| formula | symmetry | theory | result |
|---|---|---|---|
| quadruple perovskite CaCu<sub>3</sub>Mn<sub>4</sub>O<sub>12</sub> | Im-3, No. 204 | r2SCAN+U | mass density 5.72 g/cc; energy relative to competing phases -3 meV per atom |
| SrLaNiO<sub>4</sub> | I4mm, No. 107 | r2SCAN | mass density 6.42 g/cc; energy relative to competing phases -11 meV per atom; cohesive energy 5.76 eV atom⁻¹; total DOS at the Fermi energy 0.12 per eV per atom |
| nickel orthotellurate (Ni<sub>3</sub>TeO<sub>6</sub>) | R3, No. 146 | r2SCAN | mass density 6.42 g/cc; energy relative to competing phases -36 meV per atom; cohesive energy 4.50 eV atom⁻¹ |
| Ta<sub>4</sub>ReOs<sub>3</sub> | Im-3m, No. 229 | PBE | mass density 18.93 g/cc; cohesive energy 8.47 eV atom⁻¹; total DOS at the Fermi energy 0.97 per eV per atom |